compound & symmetry & functional & result \\
\hline
Na2YBiO4 & P2/m & HSE12 & v_t (polycrystal) 2.860 km/s; θ_D from the mean sound velocity 389.6 K \\
IrNbTi2 & #131 & PBEsol & formation enthalpy -0.56 eV per atom \\
ordered Sc0.5In0.25Al0.25N & #65 & r2SCAN+SOC & calculated smallest direct gap 1.327 eV \\
RbTe2Y & #166 & r2SCAN & conduction-band effective mass 0.51 m_e \\